Calculated properties

Q: What does LDA give for K2CdSnS4 [I-42m] (+0.5% biaxial strain parallel to (110))?
A: The calculated smallest direct gap is 2.192 eV.

Task: estimate the PBEsol result for Sr2MgSbAs [Cmc2_1].
Answer: polycrystalline longitudinal sound velocity 4.061 km s⁻¹, polycrystalline transverse sound velocity 2.359 km s⁻¹ and elastic-constant Debye temperature TD 249.2 K

Q: What does r²SCAN give for HgZn2Te3 [P3m1] (remark: without LO-TO splitting)?
A: The maximum zone-center phonon frequency (no LO-TO splitting) is 184 cm⁻¹.

Q: What does PBEsol give for ScCo4Zn [F-43m] (ε_[111] = +3%, uniaxial) (remark: without LO-TO splitting)?
A: The maximum zone-center phonon frequency (no LO-TO splitting) is 373 cm⁻¹.

Task: estimate the mBEEF result for LaCoBN [P4/nmm].
Answer: density of electronic states g(E) within roughly 0.2 eV on either side of the Fermi level 0.202 states/eV per atom

Task: estimate the r2SCAN+SOC result for TaAlSn [Imma].
Answer: volume per atom 22.6 Å^3/atom

Task: estimate the MACE-MPA-0+D3(BJ) (machine-learned potential) result for HfOHI [R-3m].
Answer: bulk modulus B 49 GPa

Task: estimate the HSE06 result for Cd2OS [I-42d].
Answer: volume per atom 20.3 Å^3/atom